First-principles data

[HSE06@PBE] GeSiO4 (space group C2221), (110) surface, 5.0 Å film: ionization potential = 9.83 eV
[DFT (PBE)] zinc germanium nitride(112̄0) slab (space group No. 160), 4.8-Å-thick slab: ionization potential = 5.59 eV
[PBE+D3(BJ)] ordered GaAs₀.₅Sb₀.₅(112̄0) slab (space group No. 156), 4.2-Å-thick slab: ionization potential = 5.30 eV
[HSE06 hybrid DFT] zinc(II) sulfide, thin (101̄0)-oriented layer, thickness: approx. 10 Å: ionization potential = 6.64 eV
[r2SCAN meta-GGA] C (space group R-3), (10-11) surface, 7.1 Å film, hydrogen-capped: ionization potential = 4.29 eV
[HSE06 hybrid DFT] GaAl2PAs2 (space group Imm2), (100) surface, 8.0 Å film: ionization potential = 5.85 eV
[revPBE] ScInN2 (space group P4/mmm), (110) surface, 9.1 Å film: ionization potential = 3.56 eV
[HSE06 hybrid DFT] ordered In₀.₅Ga₀.₅S₀.₅Se₀.₅, indium-site lead in a sheet, 1 out of 9 (remark: doubtful: the step to a band edge, which was taken from another method's bands, may not hold here): ionization potential = 4.68 eV